Simulation summary

PBE0 run on monoclinic HfO2 (space group P21/c), Ca on Hf's site next to Sn on Hf's site (remark: the host may rearrange around Ca_Hf–Sn_Hf(0); the host may rearrange around Ca_Hf(0)) finished: binding energy of the complex (energy released on pairing) for (Ca_{Hf}–Sn_{Hf})^× formed from Ca_{Hf}^× + Sn_{Hf}^× = 0.33 eV